α-cristobalite SiO2(101) with 4.9 single silanols per nm², band of the bend of OH bonded to Hf (one mode per cell) at the reacting site after the step Hf-O-H* + SiH(NMe2)3 → Hf-O-SiH(NMe2)2* + HNMe2 (earlier: HfCl4 binds at O-H and loses Cl as HCl, then H2O replaces the grafted group's Cl with OH, releasing HCl (three times)), 1.6 nm² cell by r²SCAN+rVV10 (remark: the product may have lower forms; less sure, as it couples to atoms that were held) => proportion of the band due to the named motion 55 %